compound	symmetry	theory	calculated energy band gap [eV]
Na2Nb2MoO6	C2221	HSE06 hybrid DFT	2.0